[r2SCAN-D4//ωB97X-D3(BJ)] the gas-phase protolysis WO2Cl2 + H2O2 → WO2(OOH)Cl + HCl (remark: the same calculation in ωB97M-V missed its lab check on activation energies): activation enthalpy at 298 K relative to the separated reactants on the singlet surface = 17.4 kJ mol⁻¹
[GGA-PBEsol] zinc blende Zn0.67Mg0.33O with Se on 8.33% of the anion sites, stress-free, one quasi-random Zn32Mg16O44Se4 cell (remark: not checked against measurements): total energy difference with respect to the wurtzite phase = 23.0 meV per formula unit
[optB88-vdW//rev-vdW-DF2] reaction Sc(MeCp)3(g) + SiHCl3(g) → ScSi(s) + 3 cyclo[C(CH2)CHCHCHCH](g) + 1/2 H2(g) + 3 HCl(g) (remark: this method missed its lab check, putting depositions too far uphill): reaction energy without zero-point or thermal corrections = 7.98 eV, free energy change of the reaction at 200 °C, 1 bar of each gas = 4.38 eV, free energy change of the reaction at 300 °C, 1 bar of each gas = 3.73 eV, free energy change of the reaction at 400 °C, 1 bar of each gas = 3.09 eV
[r2SCAN on r2SCAN+rVV10 geometries] Ru(0001) surface with a monolayer of hydrogen adsorbed at fcc hollow sites, C atom (in C8H21HfO4; bonded to 3 H and C; C-C 1.52 Å; one of 3 alike) of reacted Hf(OEt)4 (turned into C8H21HfO4 (with H from the slab, on Ru)), coverage 0.63 × 10¹⁴ cm⁻² (remark: other products may be lower): C Bader charge (ground state) = 0.07 e, Bader charge on C in the core-hole state, including the charge of the hole = -1.10 e, adsorbate Bader electron gain in the core-hole state (overstates charge transfer) = 0.26, spread of the C 1s initial-state shifts across like atoms (highest minus lowest) = 0.11 eV
[r²SCAN] indium gallium oxide (amorphous, 1 In per 1 Ga), O atom (bonded to 2 In and 1 Ga at 1.83 to 2.24 Å), defect-free, melt-quenched sample 5 (remark: such values missed their lab check; a learned potential made the glass): ¹⁷O quadrupole coupling constant (C_Q) = 5.40 MHz, ηQ = 0.58
[RPBE//rev-vdW-DF2] the reaction SiHCl3* → SiHCl2* + Cl* on Co/Si-terminated CoSi(100) precovered with 1.9 (Cp) per nm², 1.56 nm² cell (remark: DFT didn't follow the whole path; it binds differently on the clean surface; the clean surface's cell may differ in width): ETS(covered) − ETS(clean), both relative to the gas phase = 0.66 eV
[RPBE on rescaled rev-vdW-DF2 geometries] inward diffusion of O at the Pd(111) surface, the most weakly bound atom of an adsorbed layer of 10.1 O atoms/nm² (6 per cell), with the others left on the surface, from its most stable site on the surface to that up to 2.15 Å deep (remark: not checked against measurements; the highest saddle may be that of a move along the surface; the saddle leads to a state with another adatom moved): ZPE-uncorrected overall barrier = 0.55 eV
[a mean-field microkinetic model on RPBE//rev-vdW-DF2 (worse than guessing on published processes)] two-step (AB) thermal ALD of Pt on single-crystal Pt(111), A = Pt(CH2CHCH2)2, B = HCHO, doses: 10 Pa for 2 s then 100 Pa for 10 s, with 5 s purges (remark: this model missed its lab check; the precursor already loosens a ligand as it lands; the model has no sink for the precursor's carbon, so any that stays limits growth; no growth of Pt, with solid C favoured; that may be false, as this functional puts deposition too far uphill): net Pt gain per ALD cycle at a substrate temperature of 100 °C = 0.00 atoms/nm²